DFT results

Calculations on an ordered monolayer of the carboxylic acid C7H6O2 (R-COOH → RCOO* + ½ H2, R = phenyl) on clean W(110) single-crystal surface (4.04 molecules/nm², 2 per cell) with r2SCAN+rVV10 on rev-vdW-DF2 geometries (remark: not checked against measurements) yield a reaction energy per molecule (from the uncoated surface and the gas, negative if favourable) of -2.63 eV and a work function of the uncoated surface of 5.02 eV.
Calculations on an ordered monolayer of the phosphonic acid C18H39O3P (R-PO(OH)2 → RPO3H* + ½ H2, R = octadecyl) on clean Ag(111) single-crystal surface (3.97 molecules/nm², 2 per cell) with rev-vdW-DF2 (remark: not checked against measurements) yield a reaction energy per molecule (from the uncoated surface and the gas, negative if favourable) of -2.52 eV, a reaction energy per area (from the uncoated surface and the gas, negative if favourable) of -10.0 eV/nm² and a work function of the uncoated surface of 4.80 eV.
With rev-vdW-DF2, we obtain for an ordered monolayer of the amine C6H7N (R-NH2 → RNH2*, R = phenyl) on unfunctionalized Cu2O(111) (3.23 molecules/nm², 1 per cell) (remark: not checked against measurements; a non-stoichiometric surface may be more stable; includes a rearrangement of the surface) a reaction energy per molecule (from the uncoated surface and the gas, negative if favourable) of -1.71 eV and a reaction energy per area (from the uncoated surface and the gas, negative if favourable) of -5.5 eV/nm².
Calculations on an ordered monolayer of the alcohol C8H18O (R-OH → RO* + H*, R = octyl, H* on a surface anion) on adsorbate-free α-Al2O3(0001) (5.11 molecules/nm², 1 per cell) with optB88-vdW on rev-vdW-DF2 geometries (remark: not checked against measurements) yield a reaction energy per molecule (from the uncoated surface and the gas, negative if favourable) of -2.61 eV.
Calculations on an ordered monolayer of the alkyne C12H5F17 (Si-H* + R-C≡CH → Si-CH=CHR*, R = 1H,1H,2H,2H-perfluorodecyl) on (111)-oriented silicon passivated with one hydrogen atom on each topmost atom (2.61 molecules/nm², 1 per cell) with rev-vdW-DF2 (remark: not checked against measurements) yield a reaction energy per molecule (from the uncoated surface and the gas, negative if favourable) of -2.62 eV and a reaction energy per area (from the uncoated surface and the gas, negative if favourable) of -6.8 eV/nm².
Calculations on an ordered monolayer of the phosphonic acid C12H11O3P (R-PO(OH)2 → RPO3H* + ½ H2, R = biphenyl-4-yl) on bare Ru(0001) (4.54 molecules per nm², 2 per cell) with optB88-vdW on rev-vdW-DF2 geometries (remark: not checked against measurements) yield a reaction energy per molecule (from the uncoated surface and the gas, negative if favourable) of -2.96 eV.
With r2SCAN+rVV10 on rev-vdW-DF2 geometries, we obtain for an ordered monolayer of the amine C8H19N (R-NH2 → RNH2*, R = octyl) on unfunctionalized TiN(100) (3.74 molecules/nm², 1 per cell) (remark: not checked against measurements) a reaction energy per molecule (from the uncoated surface and the gas, negative if favourable) of -1.59 eV and a work function of the uncoated surface of 2.79 eV.
Calculations on an ordered monolayer of the phosphonic acid C4H11O3P (R-PO(OH)2 → RPO3* + H2, R = butyl) on clean Co(0001) single-crystal surface (3.17 molecules/nm², 1 per cell) with r2SCAN+rVV10 on rev-vdW-DF2 geometries (remark: not checked against measurements) yield a reaction energy per molecule (from the uncoated surface and the gas, negative if favourable) of -1.87 eV and a work function of the uncoated surface of 5.14 eV.
Calculations on an ordered monolayer of the sulfonic acid C6H6O3S (R-SO3H → RSO3* + H*, R = phenyl, H* on a surface anion) on bare anatase TiO2(101) (3.45 molecules per nm², 2 per cell) with r2SCAN+rVV10 on rev-vdW-DF2 geometries (remark: not checked against measurements) yield a reaction energy per molecule (from the uncoated surface and the gas, negative if favourable) of -2.14 eV.
With r2SCAN+rVV10 on rev-vdW-DF2 geometries, we obtain for an ordered monolayer of the phosphonic acid C10H6F17O3P (R-PO(OH)2 → RPO3H* + ½ H2, R = 1H,1H,2H,2H-perfluorodecyl) on clean Mo(110) single-crystal surface (3.58 molecules/nm², 1 per cell) (remark: not checked against measurements) a reaction energy per molecule (from the uncoated surface and the gas, negative if favourable) of -3.72 eV and a work function of the uncoated surface of 4.76 eV.
With BEEF-vdW on rev-vdW-DF2 geometries, we obtain for an ordered monolayer of the sulfonic acid C8H18O3S (R-SO3H → RSO3* + H*, R = octyl, H* on a surface anion) on bare monoclinic HfO2(-111) (2.29 molecules per nm², 1 per cell) (remark: not checked against measurements) a reaction energy per molecule (from the uncoated surface and the gas, negative if favourable) of -3.18 eV.
With rev-vdW-DF2, we obtain for an ordered monolayer of the alkyne C8H6 (R-C≡CH → RCC* + ½ H2, R = phenyl) on clean Cu(111) single-crystal surface (5.21 molecules/nm², 2 per cell) (remark: not checked against measurements) a reaction energy per molecule (from the uncoated surface and the gas, negative if favourable) of -0.96 eV, a reaction energy per area (from the uncoated surface and the gas, negative if favourable) of -5.0 eV/nm² and a work function of the uncoated surface of 5.08 eV.
With r2SCAN+rVV10 on rev-vdW-DF2 geometries, we obtain for an ordered monolayer of the carboxylic acid C19H38O2 (R-COOH → RCOO* + ½ H2, R = octadecyl) on clean Ta(110) single-crystal surface (5.21 molecules/nm², 2 per cell) (remark: not checked against measurements; a carboxylate has bent over, and binds through its carbon too) a reaction energy per molecule (from the uncoated surface and the gas, negative if favourable) of -4.70 eV.
With rev-vdW-DF2, we obtain for an ordered monolayer of the thiol C4H10S (R-SH → RS* + H*, R = butyl, H* on a surface anion) on bare wurtzite ZnO(10-10) (4.47 molecules/nm², 3 per cell) (remark: not checked against measurements) a reaction energy per molecule (from the uncoated surface and the gas, negative if favourable) of -2.01 eV and a reaction energy per area (from the uncoated surface and the gas, negative if favourable) of -9.0 eV/nm².
With BEEF-vdW on rev-vdW-DF2 geometries, we obtain for an ordered monolayer of the silanetriol C11H26O3Si (O-H* + R-Si(OH)3 → O-Si(OH)2R* + H2O, R = undecyl) on low-cristobalite SiO2(101) with single (non-geminal) silanols at an areal density of 4.9 nm⁻² (2.45 molecules/nm², 1 per cell) (remark: not checked against measurements; the silanes aren't cross-linked) a reaction energy per molecule (from the uncoated surface and the gas, negative if favourable) of -1.23 eV.